Simulation summary

| Compound | System | Theory | Remark | Thermodynamically stable charge state for all Fermi levels in the GaAs gap [e] |
|---|---|---|---|---|
| oxygen vacancy near the interface between HfO2 and Ga-terminated GaAs(001) | 3.5 Å into the amorphous HfO2 from interface 2, the lower cation-terminated (001) face of GaAs against HfO2, at a site bonded to 2 Hf | TASK | one site in one model; shallow levels aren't counted; includes a wider rearrangement of the stack; the defect moves or rebonds away from this site; a lower structure may be missing | 2 |